Computed values

Compound, Case, Method, Remark, Total magnetic moment per cell [μ_B]
KOsOBr4, "Ba dopant on a K site in a sheet, 1 out of 4", HSE, "doubtful: the cells may be in different spin or electronic states, so their differences needn't come from the stated change", 0.004